Computed values

compound, symmetry, system, theory, remark, result
(110)-oriented Cd2OS surface, Cmc21, thickness t = 3.5 Å, AM05, doubtful: it includes the strain energy of another functional's geometry, γ_surf 0.36 J/m2
Hf4C2SiGe, P-6m2, -, rMS-RPBEl, -, DOS near EF (about ±0.2 eV) 0.319 states/eV per atom
NiCu2Al, I4/mmm, "(100) surface, 3.5 Å film", DFT-r2SCAN, -, calculated band gap Eg 0.00 eV
Ca4GeTe3S2, P1, -, DFT-PBEsol, -, photon energy at which the absorption coefficient reaches 10 μm⁻¹ 2.507 eV; 589 nm reflectivity 31.08 %; imaginary part of the refractive index at 589 nm 0.070; real part of the complex refractive index at 193 nm 1.572; imaginary part of the refractive index at 193 nm 1.990